Simulation summary

crystal	system	method	remark	result
aq. reaction yielding NH₃ + SiF₂(NH₂)(OP(O)(OH)₂) from SiF₂(NH₂)₂ + H₃PO₄	in pure water, 1 M undissociated molecules, continuum solvation only	r2SCAN-D4/SMD//B3LYP-D4	checked against only a few measurements	Gibbs free energy change for the reaction at 25 °C -26.8 kJ/mol
aq. reaction producing H₂O + GeH(GeH₃)(SiH₃)(OGeH₃) from H₂O₂ + GeH(GeH₃)₂(SiH₃)	in pure water, 1 M undissociated molecules, continuum solvation only	DLPNO-CCSD(T)/CBS//B3LYP-D4 plus ωB97M-V/SMD solvation	checked against only a few measurements	Gibbs free energy change for the reaction at 25 °C -337.8 kJ/mol
aq. reaction producing SiH₃(OH) + SiF(OH)₂(OSiH₃) from HF + Si(OH)₂(OSiH₃)₂	in pure water, 1 M undissociated molecules, continuum solvation only	PBE0-D3(BJ)/SMD//B3LYP-D4	checked against only a few measurements; the continuum hydrates HF too weakly	Gibbs free energy change for the reaction at 25 °C -24.6 kJ/mol
the aqueous reaction SiF2(NH2)2 + H2O → NH3 + SiF2(OH)(NH2)	undissociated molecules at 1 mol/L in pure water, no explicit solvent	r2SCAN-D4/SMD//B3LYP-D4	checked against only a few measurements	Gibbs free energy change for the reaction at 25 °C -40.7 kJ/mol
aq. reaction producing H₂O + GeF₃(OSiH₃) from H₂O₂ + GeF₃(SiH₃)	in pure water, 1 M undissociated molecules, continuum solvation only	LC-ωPBE-D3(BJ)/SMD//B3LYP-D4	checked against only a few measurements	Gibbs free energy change for the reaction at 25 °C -399.8 kJ/mol
the aqueous reaction HCl + Ge(OH)3(NH2) → NH3 + GeCl(OH)3	undissociated molecules at 1 mol/L in pure water, no explicit solvent	ωB97M-V/SMD//B3LYP-D4	checked against only a few measurements	Gibbs free energy change for the reaction at 25 °C -48.6 kJ/mol; electronic reaction energy ΔE -53.0 kJ/mol
H₂O + Sc(OH)₂(OScF(OH)(H₂O))(H₂O) → ScF(OH)₂(H₂O) + Sc(OH)₃(H₂O) in aqueous solution	in pure water, 1 M undissociated molecules, continuum solvation only	DLPNO-CCSD(T)/CBS//B3LYP-D4 plus ωB97M-V/SMD solvation	checked against only a few measurements	Gibbs free energy change for the reaction at 25 °C 39.9 kJ/mol
reaction H₂SO₄ + Si(OH)₃(OSiH₃) → Si(OH)₃(OS(O)₂(OH)) + SiH₃(OH) in aqueous solution	in pure water, 1 M undissociated molecules, continuum solvation only	LC-ωPBE-D3(BJ)/SMD//B3LYP-D4	checked against only a few measurements	Gibbs free energy change for the reaction at 25 °C 19.5 kJ/mol
aq. reaction producing HBr + SiH₂(OH)(SiH₃) from H₂O + SiH₂Br(SiH₃)	in pure water, 1 M undissociated molecules, continuum solvation only	r2SCAN-D4/SMD//B3LYP-D4	checked against only a few measurements	Gibbs free energy change for the reaction at 25 °C 11.9 kJ/mol
aq. reaction producing GeH₂(OH)₂ + SH(GeH₃) from H₂O + S(GeH₃)(GeH₂OH)	in pure water, 1 M undissociated molecules, continuum solvation only	DLPNO-CCSD(T)/CBS//B3LYP-D4 plus ωB97M-V/SMD solvation	checked against only a few measurements	Gibbs free energy change for the reaction at 25 °C 10.9 kJ/mol
aq. reaction producing HCl + Si(OH)₃(OSiH₃) from H₂O + SiCl(OH)₂(OSiH₃)	in pure water, 1 M undissociated molecules, continuum solvation only	ωB97M-V/SMD//B3LYP-D4	checked against only a few measurements	Gibbs free energy change for the reaction at 25 °C -11.6 kJ/mol; electronic reaction energy ΔE 2.6 kJ/mol
the aqueous reaction H2O2 + SiH2(SiH3)2 → H2O + SiH(OH)(SiH3)2	undissociated molecules at 1 mol/L in pure water, no explicit solvent	LC-ωPBE-D3(BJ)/SMD//B3LYP-D4	checked against only a few measurements	Gibbs free energy change for the reaction at 25 °C -399.4 kJ/mol